Simulation summary

1. LaScNi4 (F-43m): HSE06 hybrid DFT density of states within about 0.4 eV of the Fermi level 0.373 states/eV per atom
2. HfSeTe (Cm, monoclinic), neutral Hf vacancy (VHf) (next to 4 Se and 2 Te), 27-atom simulation cell: HISS density of states within about 0.4 eV of the Fermi level 0.298 states/eV per atom
3. Ba2N (11-20) surface (R-3m, rhombohedral), slab thickness = 5.9 Å: r2SCAN meta-GGA work function 2.08 eV
4. Ca2CuO3 (Immm, orthorhombic), In substitutional on Cu (InCu), substitution level 1/5: rev-vdW-DF2 density of states within about 0.4 eV of the Fermi level 0.166 states/eV per atom
5. FeB-type HfSi (001) surface (Pnma, orthorhombic), slab thickness = 7.8 Å: GGA-PBEsol work function 4.10 eV
6. LiCu3 (R-3m, rhombohedral): HSE06 hybrid DFT density of states within about 0.4 eV of the Fermi level 0.238 states/eV per atom
7. ScAg2Zn (P4mm), (110) surface, 11.7 Å film: DFT-LDA density of states within about 0.2 eV of the Fermi level 0.624 states/eV per atom
8. MgCu2In, film, in (110) orientation,, t ≈ 11 Å, outermost Cu atoms replaced with Au: GGA-PBEsol calculated band gap 0.00 eV